Simulation summary

DFT-HSE06 run on Nb in place of Hf in a stack of (010) monoclinic HfO2 between (001) TiN electrodes, 7-fold O-coordinated site in m-HfO2, 3.1 Å from the electrode's outermost plane at interface 1, 9.4×10¹³ cm⁻² (remark: one site in one model; includes another atom's leaving its site) finished: defect-induced gain in Bader electrons of the electrode = -0.03, charge state of the Nb atom by Bader charge partitioning = 2.54 e
DFT-r2SCAN run on N_i in a supercell of m-ZrO2(010) between TiN(001) electrode slabs with an added 5.5 O per nm², d = 0.7 Å from the electrode's outermost plane, interface 1, 9.2×10¹³ cm^-2 (remark: one site in one model) finished: defect-induced gain in Bader electrons of the electrode = -0.93, length of the N atom's shortest bond, to N = 1.37 Å, charge state of the N atom by Bader charge partitioning = -0.97 e
DFT-r2SCAN run on Y on Hf's site in a stack of orthorhombic Hf0.5Zr0.5O2 between TiN(111) electrodes with 5.6 more O per nm², 2.9 Å from the electrode's outer plane at interface 1, at a site bonded to 7 O, 6.3×10¹³ per cm² (remark: one site in one model) finished: defect-induced gain in Bader electrons of the electrode = -0.37, shortest interatomic distance from the Y atom to a bonded neighbor, O = 2.16 Å, charge state of the Y atom by Bader charge partitioning = 2.16 e